1. RbAuS₂O₈ in P1̄: GGA-PBEsol theoretical ε(lowest unoccupied) − ε(highest occupied) 1.982 eV
2. FeSi in Pm-3m, In substituting for Si, 1 in 16: PET-MAD-S 1.6 (machine-learned potential) substitution energy E_sub 2.75 eV
3. Mg₃HfZr₂Ni₃ in Amm2: HSE theoretical energy band gap 0.00 eV
4. BaPdGa, thin film exposing the (110) face, ~10 Å thick, indexed on the ordered crystal's axes, outermost Ba replaced by La: HISS theoretical energy band gap 0.00 eV
5. Y2ScTe2 in P4/mbm, (100) surface, 12.0 Å film: HSE12s density of states within about 0.2 eV of the Fermi energy 0.811 states/eV per atom
6. CaTi₂O₄ in Cmcm, Re substituting for Ti (ReTi), 1/12 substitution: r²SCAN substitution energy E_sub 5.42 eV
7. Co₂Ni₃Cu in P3̄m1: GGA-PBEsol net magnetization 0.81 Bohr magnetons per atom
8. NaLiTe(100) surface in P4/nmm, film 11.2 angstroms in thickness: r²SCAN E_vac − E_CBM 2.39 eV
9. Ba₃NiO₄ in R3̄c: mBEEF theoretical max. energy gap near E_F 1.244 eV, theoretical ε(lowest unoccupied) − ε(highest occupied) 1.244 eV
10. V₅Al₂ in C2/m: PET-OMat-S (machine-learned potential) E_form -0.16 eV atom⁻¹
11. Sr₂Ir₂GaSi in P4mm, neutral Ir on the Ga site (IrGa), 24-site supercell, all Δμ = 0 relative to the elemental phases: r2SCAN+SOC ΔE_f 1.86 eV
12. NiTeO₄ in P1̄, neutral O self-interstitial (Oᵢ), 36-site supercell: r²SCAN largest displacement magnitude among host-lattice atoms 0.824 Å
13. Sc2Zr6SO in Fm-3m: SCAN (remark: doubtful: it includes the strain energy of another functional's geometry) E_form -0.99 eV atom⁻¹
14. CdZn₃S₂Se₂ in Cm: PET-OMat-S (machine-learned potential) minimum optical phonon frequency ω_min at the Γ point (imaginary modes negative) 51.87 1/cm
15. Sr₂Pd₄CuSi₃ in P4̄m2, Ga substituting for Si (GaSi) (4-fold site), 1/12 substitution: HSE density of states within about 0.4 eV of the Fermi energy 0.411 states/eV per atom
16. Pd9Al2Bi in P4/mmm: rev-vdW-DF2 density of states within about 0.4 eV of the Fermi energy 0.577 states/eV per atom
17. NbNi₂(001) surface in I4/mmm, film 15.6 angstroms in thickness: MS1 work function φ 5.05 eV
18. RuNi2Cu in P-6m2, (11-20) surface, 3.8 Å film: PBEsol+SOC net magnetization 0.26 Bohr magnetons per atom
19. strontium tetrafluoroberyllate in P2₁/c, Ga substituting for Be (GaBe), 1/8 substitution: HSE theoretical max. energy gap near E_F 5.157 eV, theoretical ε(lowest unoccupied) − ε(highest occupied) 2.389 eV, M_tot per cell 1 μB
20. Pd2Te2SeS, Cl substituting for Se in a sheet, 1 in 4: HISS density of states within about 0.4 eV of the Fermi energy 0.268 states/eV per atom
21. V₅Al₂C₃ in R3̄m, neutral C self-interstitial (Cᵢ), 40-site supercell: HSE density of states within about 0.4 eV of the Fermi energy 0.377 states/eV per atom
22. TaTiSi₃C₅ in Cm: PET-OMat-S (machine-learned potential) atomic volume 11.8 A^3/atom
23. KNaLiNiO₂ in I4̄m2: GGA-PBEsol net magnetization 0.17 Bohr magnetons per atom
24. Ta₃WMo(010) surface in C2/m, film 6.8 angstroms in thickness: GGA-PBEsol surface energy per unit area 3.03 J/m²